* TbPt3Ge4 (R-3m): r²SCAN (remark: 4f levels left out) calculated E_gap 0.00 eV
* Cs2CuO2 (Immm): r²SCAN calculated density 4.58 g/cm3, E_hull (compound itself excluded from the hull) 44 meV atom⁻¹, E_coh 3.31 eV per atom